First-principles data

DFT (PBE) gives monoclinic Mg2Cd2Zn2S5O (space group Cm) an average nearest-neighbor distance around O (CN = 4) of 2.109 angstrom and an average nearest-neighbor distance around S (CN = 4) of 2.468 angstrom.